First-principles data

1. hydroxylated (101) surface of α-cristobalite SiO<sub>2</sub>, 4.9 OH nm⁻², all single silanols, reaction O-H* + SbBr3 → O-SbBr2* + HBr (first ligand exchange), 1.63 nm² simulation cell: HSE06-D3(BJ)//r2SCAN+rVV10 (remark: not checked against measurements) pre-reaction adsorption energy, negative when bound -0.90 eV, reaction energy after desorption of the gaseous product, relative to the separated reactants 0.25 eV, best-site reaction energy including product desorption, from separated reactants to separated products (best of the sites found) 0.04 eV, energy of reaction from isolated reactants to adsorbed products, before any product desorbs -0.36 eV, desorption energy of the gas-phase product 0.60 eV